Computed values

Within DFT-LDA, the perovskite compound GdScO3 (0% biaxially strained (001) film, P21/m structure, pseudo-cubic axes a ≤ b, single-domain fixed-strain response at 0 K) (remark: not checked against measurements; functionals give different space groups) is found to have an out-of-plane dielectric constant between fields of ±1 MV/cm of 23.0, an induced out-of-plane polarisation at a field of 1 MV/cm of 1.95 μC/cm² and an electrostatic energy density stored at 1 MV/cm along the film normal of 0.97 J/cm³.
Within DFT (PBEsol), a (100) superlattice of rutile TiO2 and SnO2 (3 and 1 cation planes in turn, stress-free, space group P2, the ideal rutile cell's axes, single domain at 0 K and fixed strain) (remark: the same calculation in r2SCAN+rVV10 missed its lab check; functionals disagree on whether it's polar; the cell is polar, so this may be a frozen ferroelectric's response; undoped rutile TiO2 comes out much too soft) is found to have a dielectric constant κ normal to the layers, averaged over the field range ±1 MV/cm of 40.1, a field-induced out-of-plane polarization at 1 MV/cm of 3.47 μC/cm² and an energy stored per unit volume at 1 MV/cm along the layer normal of 1.73 J/cm³.
Within DFT-LDA, rutile TiO2 ((001) film clamped to the lattice of RuO2, space group P42/mnm, the ideal rutile cell's axes a ≤ b, single domain at 0 K and fixed strain) (remark: the same calculation in r2SCAN+rVV10 missed its lab check; undoped rutile TiO2 comes out much too soft) is found to have an out-of-plane dielectric constant between fields of ±1 MV/cm of 190, an induced out-of-plane polarisation at a field of 1 MV/cm of 16.75 μC/cm² and an electrostatic energy density stored at 1 MV/cm along the film normal of 7.96 J/cm³.
Within r²SCAN+rVV10 with PBEsol's Born charges and ε∞, rutile-phase TiO2 containing 2 Mg in place of Ti and 2 vacant O sites per 8 formula units (energetically most favorable arrangement found, no external stress, P1 space group, axes of the rutile parent cell with a ≤ b, single-domain fixed-cell response at 0 K) (remark: this method missed its lab check; the rutile cell is probably only metastable; undoped rutile TiO2 comes out much too soft) is found to have an effective dielectric constant along the b axis over a ±1 MV/cm field range of 25.6, a P_ind along b (E = 1 MV/cm, stiffer sense) of 2.16 μC/cm², an energy-storage density W at E = 1 MV/cm (E ∥ b, stiffer polarity) of 1.07 J/cm³, a field-induced polarization at 1 MV/cm along b in the softer sense of 2.19 μC/cm² and a dielectric energy density at 1 MV/cm applied in the more easily polarised sense of the b axis of 1.10 J/cm³.
Within DFT-LDA, Ba-doped SrTiO3 perovskite (3 Ba replacing Sr per 8 f.u.) (one quasi-random cell, stress-free, space group Cm, pseudocubic axes a ≤ b ≤ c, single domain at 0 K and fixed strain) (remark: the same calculation in r2SCAN+rVV10 missed its lab check; seems to include a switch that may be irreversible; the cell is polar, so this may be a frozen ferroelectric's response; omits the quantum motion that keeps real SrTiO3 non-polar) is found to have a secant permittivity along a between ±1 MV/cm of 240, a dielectric polarisation induced along a by a 1 MV cm⁻¹ field in the lower-permittivity sense of 11.65 μC/cm², a volumetric energy density on charging to 1 MV cm⁻¹ in the dielectrically stiffer sense along a of 4.52 J/cm³, an electric-field-induced polarisation at 1 MV/cm along the softer of the ±a directions of 30.62 μC/cm² and a dielectric energy density under 1 MV/cm applied in the more polarizable sense along a of 5.51 J/cm³.
rutile TiO2 with 7 Sn for Ti in 8 formula units (one quasi-random cell, stress-free, space group Immm, the ideal rutile cell's axes a ≤ b, single domain at 0 K and fixed strain) was studied in r²SCAN+rVV10 with PBEsol's Born charges and ε∞ (remark: this method missed its lab check; undoped rutile TiO2 comes out much too soft), where its effective dielectric constant along the b axis over a ±1 MV/cm field range equals 17.1, its P(1 MV/cm) − P(0) along b equals 1.42 μC/cm² and its stored energy density at 1 MV/cm along the b axis equals 0.71 J/cm³.
Within DFT (PBEsol), the perovskite compound CaHfO3 (+1% biaxially strained (001) film, P21/m structure, pseudo-cubic axes a ≤ b, single-domain fixed-strain response at 0 K) (remark: not checked against measurements) is found to have an out-of-plane dielectric constant between fields of ±1 MV/cm of 24.5, an induced out-of-plane polarisation at a field of 1 MV/cm of 2.08 μC/cm² and an electrostatic energy density stored at 1 MV/cm along the film normal of 1.04 J/cm³.
Within DFT-LDA, rutile TiO2 ((100) film strained 50% of the way to the lattice of IrO2, space group P42nm, the ideal rutile cell's axes, single domain at 0 K and fixed strain) (remark: the same calculation in r2SCAN+rVV10 missed its lab check; functionals give different space groups; the cell is polar, so this may be a frozen ferroelectric's response; undoped rutile TiO2 comes out much too soft) is found to have an out-of-plane dielectric constant between fields of ±1 MV/cm of 189, an induced out-of-plane polarisation at a field of 1 MV/cm of 16.62 μC/cm² and an electrostatic energy density stored at 1 MV/cm along the film normal of 8.92 J/cm³.